Calculated properties

## TaSe2 (P42/mnm, no. 136)
DFT-r2SCAN results
density of states within about 0.2 eV of the Fermi level: 0.481 states/eV per atom

## Sc4AgCu2Zn (R-3m, no. 166)
PET-MAD-S 1.6 (machine-learned potential) results
elastic constant C44: 37.75 GPa
Poisson's ratio (Hill average): 0.280
longitudinal speed of sound in a polycrystal: 4.948 km/s
transverse speed of sound in a polycrystal: 2.737 km/s
elastic Debye temperature: 345.2 K

## Na4MgSi2Se6 (C2, no. 5), uniaxially strained by -3% along [100]
DFT-PBEsol results
remark: doubtful
hole mass (harmonic mean over directions): 1.186 m_e

## Bi2Si3O9 (P63/m), +2.4% uniaxial strain along [1-100], other dimensions held
PET-OMAD-S (machine-learned potential) results
energy relative to the unstrained cell: 2.976 meV/atom
uniaxial stress, positive in tension: 2.812 GPa

## SrPdFeAl5 (Imm2, no. 44)
DFT-r2SCAN results
formation energy: -0.41 eV per atom

## LaSH (P-6m2, no. 187)
PBEsol+SOC results
electron effective mass: 0.37 electron masses

## Be2Zn3Se5 (R3m, no. 160)
PET-MAD-S 1.6+D3(BJ) (machine-learned potential) results
formation energy: -0.85 eV per atom

## L12 ZrPt3 (Pm-3m)
DFT-PBEsol results
elastic constant C44: 138.3 GPa
Poisson's ratio (Hill average): 0.295
longitudinal speed of sound in a polycrystal: 4.830 km/s
transverse speed of sound in a polycrystal: 2.603 km/s
elastic Debye temperature: 343.6 K

## Ba2SrMoO6 (Fm-3m, no. 225)
DFT-r2SCAN results
volume: 15.9 Å³ per atom

## HgCd4Se5 (I-4, no. 82)
PET-OMAD-S (machine-learned potential) results
bulk modulus: 51 GPa

## Co2BO3F (R-3c, no. 167)
DFT-PBEsol results
remark: not the ground state
shear modulus (Hill average): 12.58 GPa
Young's modulus (Hill average): 35.92 GPa
elastic constant C11: 171.8 GPa
elastic constant C12: 115.6 GPa
elastic constant C13: 65.23 GPa
elastic constant C33: 66.16 GPa

## IrNi6Au (P4/mmm, no. 123)
SOGGA results
magnetic moment: 0.38 μB per atom